First-principles data

[r²SCAN] TiGe(001) slab in Pnma, top layer Ti, then Ge: change in distance of the outermost Ti atoms from the slab midplane on relaxation = -0.23 angstrom
[r²SCAN] TmNiGa(100) slab in Pnma, top layer Tm, then Ga: change in distance of the outermost Tm atoms from the slab midplane on relaxation = -0.26 angstrom
[r²SCAN] vlodavetsite (Ca2Al(SO4)2ClF2·4H2O), (101)-oriented surface, top layer half a plane of Cl, then H: change in distance of the outermost Cl atoms from the slab midplane on relaxation = -0.10 angstrom
[r²SCAN] NaUO2(BO3) in Pbcm, (010)-oriented surface, top layer O, then U: change in distance of the outermost O atoms from the slab midplane on relaxation = -0.26 angstrom